Calculated properties

- otherwise saturated H/Si(110) surface, reaction Si(SiH3)4(g) → Si(SiH3)3* + SiH3* (dissociative adsorption) at two bonded surface atoms (bare Si and bare Si), simulation cell of area 1.25 nm²: r²SCAN+rVV10 (remark: not checked against measurements) binding energy of the reactant to the surface (negative if bound) -0.70 eV, reaction energy ΔEr with respect to the isolated reactants -2.34 eV
- bare, unpassivated (001) surface of the C54 polymorph of TiSi2, Zr atom (bonded to 3 N and 5 C, and to Si of the surface) of intact adsorbed ZrCp(NMe2)3, at a coverage of 0.64/nm²: PBEsol ΔSCF on r²SCAN+rVV10 geometries (remark: not checked against measurements; the thin slab distorts; the surface is metastable, as it has a lower form; at best metastable, as a reacted form is lower; less sure for a transition metal in a compound) core-level Zr 3d5/2 binding-energy shift (relative to Zr bonded to 3 N and 5 C in gaseous ZrCp(NMe2)3, after adding the adsorbate-free surface's work function) -0.52 eV
- the reaction Ni(CH2CHCH2)(Cp)* → Ni(CH2CHCH2)* + (Cp)* on Ni/Si-terminated NiSi(111) precovered with 1.9 (Cp) per nm², 1.54 nm² cell: rev-vdW-DF2 (remark: this method missed its lab check on clean surfaces' barriers; a lower path may have been missed) ETS − EIS, with the adsorbed reactant as initial state 0.81 eV, transition-state energy referenced to the vapor-phase reactant -1.17 eV
- amorphous HfO2 with 6.7 OH per nm², then modified (added HCl: 3.3 per nm²), recoil ejection of HfCl(OH2) from the surface, kick along the outward normal to the group fragment of 1 Hf, 1 Cl, 1 O and 2 H as a whole, which has 5 Hf-O bonds to the surface and whose Hf lies 2.37 Å below the highest atom, 1.19 nm² cell at 0 K, one trajectory after a recoil of 11.6 eV, the departing fragment being the kicked atoms with any ligands that hung on them, less any that have broken away: r²SCAN molecular dynamics (remark: may be off, as the trajectory didn't conserve energy well; a learned potential made the glass) rise of the departing fragment at 17.8 fs 0.53 angstrom, rise of the departing fragment at 37.3 fs 1.03 angstrom, rise of the departing fragment at 61.3 fs 1.50 angstrom, rise of the departing fragment at 94.3 fs 2.01 angstrom, rise of the departing fragment at 140.8 fs 2.50 angstrom, rise of the departing fragment at 206.8 fs 3.00 angstrom
- SiHF2 bound to the Si-terminated (210) face of HfSi (unit cell with b < c < a): optB88-vdW//rev-vdW-DF2 (remark: the same calculation in rev-vdW-DF2 missed its lab check) reaction energy to form it from the gases HF, SiH4 and H2 -3.43 eV
- thermal ALD of Ti5Si3 on Si/Ti-terminated Ti5Si3(0001) from Ti(CH3)2Cp2, then SiH4, doses: 10 Pa for 2 s then 100 Pa for 10 s, with 5 s purges: a mean-field microkinetic model on rev-vdW-DF2 (worse than guessing on published processes) (remark: this model missed its lab check; the model has no sink for the precursor's carbon, so any that stays limits growth; no growth of Ti5Si3; that may be false, as this functional puts deposition too far uphill) net growth per cycle (GPC) of Si at 200 °C 0.00 atoms/nm², net growth per cycle (GPC) of Ti at 200 °C 0.00 atoms/nm²
- Mo(211) slab, initially bare, with Br surface coverage of 1.0 atoms per square nanometre, reaction HBr(g) → Br(surface) + 1/2 H2(g), cell area 0.97 nm²: RPBE//r²SCAN+rVV10 (remark: r2SCAN+rVV10 missed its lab check; r2SCAN+rVV10's magnetism here may be an artefact) mean ΔE_rxn from zero up to this coverage -2.18 eV
- the reaction HI* + F* → HF* + I* on Rh(111) precovered with 11.9 F per nm², 1.01 nm² cell: RPBE//rev-vdW-DF2 (remark: not checked against measurements; an adsorbed state may be short-lived) ΔE of reaction with adsorbates at infinite separation -3.27 eV